## Ba2SrO3 (#164), La_Ba, 25% La
PBEsol+D3(BJ) results
remark: doubtful
net spin moment of the cell: 0.188 μB
largest spin moment on one atom: 0.049 μB

## Pb5SnO6 (#6)
rVV10 results
electron effective mass: 0.30 electron masses

## β-Sn3N4, (0001)-oriented surface, 5.2 Å film
r²SCAN results
surface energy: 1.85 J/m²

## TiHf2NbC4 (#2)
r²SCAN results
density of states within about 0.4 eV of the Fermi level: 0.212 states/eV per atom

## Ga4TeSeS2 (#156), Vac_Se⁰, 32-atom cell
optB88-vdW results
calculated gap between filled and empty levels: 0.000 eV

## TiNbO4 (#65)
PBEsol results
formation energy: -2.87 eV per atom

## BaLa2ZrO6 (#14), (001)-oriented surface, 9.0 Å film
PBE results
remark: doubtful: it includes the strain energy of another functional's geometry
surface energy: 0.75 J/m²

## In4GaP5 (#160), (11-20)-oriented surface, 8.3 Å film
PBE results
calculated band gap: 1.30 eV
experiment: bulk Ga0.2In0.8P (alloy, F-43m): band gap = 1.54 eV (single crystal, 300 K, direct, absorption)

## CuTiGe (#63), (100)-oriented surface, 7.5 Å film
PBE results
surface energy: 1.61 J/m²

## MgZn5S3Te3 (P31m)
vdW-DF-C09 results
calculated band gap: 0.30 eV

## SnGeSi2O8 (#1)
MACE-MPA-0 (machine-learned potential) results
bulk modulus: 37 GPa

## antifluorite Rb2Se (Fm-3m), (110) surface, 17.2 Å film
r²SCAN results
ionization energy: 3.48 eV

## Ni2GeSi (#26), (010)-oriented surface, 11.5 Å film
r2SCAN+rVV10 results
work function: 4.47 eV

## SnSiO4, (010) surface slab, about 10 Å thick ({110} on the underlying tetragonal axes)
HSEsol results
calculated smallest direct gap: 2.788 eV

## SrCa3Pb12 (#229), Vac_Pb⁰, 32-atom cell
TPSS results
remark: doubtful
density of states within about 0.4 eV of the Fermi level: 0.548 states/eV per atom

## CoAl2O4 (Fd-3m), Ga substituting for Co, 1 in 8
r2SCAN+rVV10 results
remark: doubtful: the moment doesn't fit the electron count, so bands are partly filled on this k-mesh
net spin moment of the cell: 2.593 μB
largest spin moment on one atom: 2.381 μB

## TiW2B6 (R-3m), neutral H interstitial, 36-atom cell
r²SCAN results
density of states within about 0.4 eV of the Fermi level: 0.353 states/eV per atom

## Si2GeC (Ama2)
PET-OMAD-S (machine-learned potential) results
volume: 15.3 Å³ per atom

## Cs2PdC2 (P-3m1), (11-20) surface, 8.6 Å film
HSE06 results
ionization energy: 2.99 eV

## vacancy-ordered double perovskite Cs2WCl6, (111)-oriented surface, 18.3 Å film
PBE results
work function: 3.82 eV

## Sr2CuO3 (#71), (001)-oriented surface, 19.0 Å film
RPBE+U results
remark: doubtful: it includes the strain energy of another functional's geometry
surface energy: 0.45 J/m²

## GaSb (I-4m2), (100) surface, 11.1 Å film
r²SCAN results
work function: 4.53 eV
experiment: GaSb (F-43m): work function = 4 eV (single crystal, (100) face, p-type)

## beta-Ga2O3 (#12), (110)-oriented surface, 9.0 Å film
PBE results
electron affinity: 4.99 eV
experiment: Ga2O3 (C2/m): electron affinity = 4 eV

## Sc2InN3, (001) film, about 10 Å thick ({110} on the underlying cubic axes), with Y for the outermost Sc
PBEsol results
mean distance to the nearest neighbour: 2.205 Å
height between the outermost atoms: 8.135 Å
distance from a replaced site to the nearest atom of the rest of the film: 2.245 Å

## Ta2NbV3N6 (#174)
PBE results
density of states within about 0.4 eV of the Fermi level: 0.234 states/eV per atom

## Sn4AsP3 (#221)
PBE results
formation energy: -0.02 eV per atom

## Nb2W2S5Se3 (P3m1), Bi substituting for S (site 1 of 5), 1 in 15
GFN1-xTB (tight binding) results
density of states within about 0.4 eV of the Fermi level: 0.588 states/eV per atom

## InGaN2 (#8), C_N (site 6 of 6), 1 in 18
r2SCAN+D3(BJ) results
substitution energy: 3.28 eV

## ZrSnS4 (#10), 2D form, 2 layers
r2SCAN+D3(BJ) results
cleavage energy: 0.32 J/m²

## Ge3Si3N8 (#44), O_i⁰, 28-atom cell, from the pure elements
BLYP+D3 results
remark: doubtful: it includes the strain energy of another functional's geometry
formation energy: 2.07 eV

## MgSiO3 (#12), (100)-oriented surface, 10.4 Å film
MACE-MPA-0+D3(BJ) (machine-learned potential) results
surface energy: 1.24 J/m²

## Li6SbAs (#166), Vac_As⁰, 32-atom cell, from the pure elements
r²SCAN results
remark: doubtful: it includes the strain energy of another functional's geometry
formation energy: 4.24 eV